Calculated properties

Calculations on the gas-phase dissociation Hnacnac⁺ → CH3NC(CH3)CHC(CH3)NH⁺ (rearranged) + CH3 (parent molecule: N,N'-dimethyl-2,4-pentanediimine (enamine)) with ωB97M-V//ωB97X-D3(BJ) (remark: not checked against measurements) yield a dissociation energy at 0 K of 0.94 eV.
Calculations on loss of OH⁺ from gaseous SeO(OH)2⁺ to leave neutral SeO(OH) with ωB97M-V//ωB97X-D3(BJ) (remark: not checked against measurements) yield a dissociation energy at 0 K of 5.33 eV.
With ωB97M-V//ωB97X-D3(BJ), we obtain for the gas-phase dissociation SiH3(NH2)⁺ → SiH3⁺ + NH2 (remark: not checked against measurements) a dissociation energy at 0 K of 2.90 eV.
With ωB97M-V//ωB97X-D3(BJ), we obtain for the gas-phase dissociation GaF3(SMe2)⁺ (in loosely held pieces) → GaF2(SMe2)⁺ + F (remark: not checked against measurements) a dissociation energy at 0 K of 2.79 eV.